According to LAK with a full core hole on r2SCAN geometries, an O atom (of a hydroxyl; neighbours Zn at 2.00 Å (which has 4 O), In at 2.16 Å (5 O), In at 2.60 Å (6 O); H at 0.977 Å; 0.98 Å from the defect) at interstitial H (charge +1; as a hydroxyl; nearest metals Zn at 2.3 Å, In at 2.5 Å, Zn at 2.8 Å, In at 2.9 Å and Zn at 3.1 Å) in a-InGaZnO4 (cooling rate 270 K/ps) (remark: such values missed their lab check; a learned potential made the glass) has a shift of the onset of the O K-edge absorption (relative to the same atom without the defect) of 2.17 eV and a shift of the centroid of the O K-edge absorption (relative to the same atom without the defect) of 0.80 eV.